r²SCAN predicts that orthorhombic LiPt₂Cu intermetallic (Pmm2, #25) has an energy relative to the most stable decomposition products of 32 meV/atom and a density of states at the Fermi level of 0.34 per eV per atom. r²SCAN predicts that monoclinic lithium cobalt oxide LiCo₂O₄ (P2/m, #10) has an energy relative to the most stable decomposition products of 45 meV/atom. r2SCAN+rVV10 predicts that La3CuCl3 (Pm-3m) has an energy relative to the most stable decomposition products of 37 meV/atom and a density of states at the Fermi level of 0.90 per eV per atom. r²SCAN predicts that rhombohedral titanium tungsten molybdenum carbide TiWMoC₃ (R3m, #160) has an energy relative to the most stable decomposition products of 7 meV/atom and a density of states at the Fermi level of 0.11 per eV per atom. r²SCAN predicts that orthorhombic TbTl intermetallic (Cmcm, #63) has an energy relative to the most stable decomposition products of -18 meV/atom. r²SCAN gives tetragonal CuAlGeSiAs₄ (I4̄, #82) an energy relative to the most stable decomposition products of 1 meV/atom. r²SCAN gives orthorhombic CuSiPS (Pmn2₁, #31) an energy relative to the most stable decomposition products of 20 meV/atom and a cohesive energy per atom of 4.14 eV atom⁻¹. r²SCAN predicts that triclinic lanthanum nickel iodide La₂Ni₂I (P1̄, #2) has an energy relative to the most stable decomposition products of -67 meV/atom and a density of states at the Fermi level of 0.61 per eV per atom. r²SCAN predicts that triclinic lithium zirconium sulfide Li₆Zr₄S₁₁ (P1̄, #2) has an energy relative to the most stable decomposition products of 38 meV/atom. r²SCAN gives trigonal calcium yttrium arsenide CaY₅As₄ (P3̄m1, #164) an energy relative to the most stable decomposition products of 49 meV/atom and a density of states at the Fermi level of 0.35 per eV per atom. HSE gives rhombohedral lithium copper oxide LiCu₃O₂ (R3̄m, #166) an energy relative to the most stable decomposition products of 51 meV/atom. r²SCAN predicts that BaAcGaSi3 (P3m1) has an energy relative to the most stable decomposition products of 23 meV/atom and a density of states at the Fermi level of 0.40 per eV per atom.